Simulation summary

F2Mo2O5 (Fmm2) was studied in r2SCAN, where its shear modulus μ equals 31 GPa and its E-modulus equals 73 GPa.